* ordered Ga0.4Al0.6As [R3m], -1.5% biaxial strain in the (10-10) plane: PET-OMat-S (machine-learned potential) mean atomic volume 23.1 Å³ per atom
* WGeSi [P4mm]: DFT-PBE computed Eg 0.00 eV
* Sn2LaRbO6 [P4/mmm], -0.75% biaxial strain in the (100) plane: HSE06@PBE computed minimum direct band gap 3.662 eV
* Ga2BiLaO6 [R32]: RPBE mean atomic volume 12.6 Å³ per atom